With r2SCAN, we obtain for Cu<sub>3</sub>S<sub>4</sub> in P-3m1, No. 164 a volumetric mass density of 4.44 g cm⁻³, a crystal binding energy relative to isolated atoms of 3.55 eV atom⁻¹ and an electronic DOS g(E<sub>F</sub>) of 0.549 per eV per atom.

Calculations on BeRe<sub>2</sub>B in Amm2, No. 38 with r2SCAN yield a volumetric mass density of 15.83 g cm⁻³, a crystal binding energy relative to isolated atoms of 6.47 eV atom⁻¹ and an electronic DOS g(E<sub>F</sub>) of 0.43 per eV per atom.

With r2SCAN, we obtain for YB<sub>3</sub>C<sub>3</sub> in Cmme, No. 67 a volumetric mass density of 3.53 g cm⁻³, an energy above the convex hull of competing phases of 112 meV per atom, a crystal binding energy relative to isolated atoms of 6.82 eV atom⁻¹ and an electronic DOS g(E<sub>F</sub>) of 0.02 per eV per atom.

Calculations on MgInCN<sub>3</sub> in R3m, No. 160 with r2SCAN yield a volumetric mass density of 4.59 g cm⁻³ and a crystal binding energy relative to isolated atoms of 4.75 eV atom⁻¹.